Calculated properties

We ran RPBE + dilute-defect thermodynamics on orthorhombic TiSi (space group Pnma) (0.2 at.% excess Ti) (remark: the same calculation in r2SCAN missed its lab check on diffusion in compounds) and found that its effective activation energy for diffusion via Si vacancies along the b axis at 300 °C (formation + migration) is 1.25 eV, its effective activation energy for diffusion via Ti vacancies along the b axis at 300 °C (formation + migration) is 6.45 eV, its Ea = E_f + Em for diffusion along [010] mediated by Ti antisite-vacancy pairs at 300 °C, effective value is 1.28 eV, its effective diffusion activation energy parallel to b at 300 °C, divacancy mechanism, including formation and migration terms is 4.69 eV and its effective activation energy for diffusion via Si interstitials along the b axis at 300 °C (formation + migration) is 7.00 eV.